- Ti₂ZrScP₂(100) (I4mm, tetragonal), 7.3 Å thick layer: DFT (LDA) N(E) within ~0.2 eV of E_F 1.062 states/eV per atom
- PdCo₆(100) (I4/mmm, tetragonal), 6.3 Å thick layer: vdW-DF N(E) within ~0.2 eV of E_F 1.183 states/eV per atom, near-E_F spin polarization -74.00 %, maximum site-projected spin moment 1.903 Bohr magnetons
- Sn₃Pd₂RhY₂La(010) (Amm2, orthorhombic), 6.5 Å thick layer: HSE03 N(E) within ~0.2 eV of E_F 0.431 states/eV per atom
- Cr₃N₂, thin (0001)-oriented layer, roughly 7 Å in thickness, outermost N sites occupied by P: DFT-r2SCAN N(E) within ~0.2 eV of E_F 1.096 states/eV per atom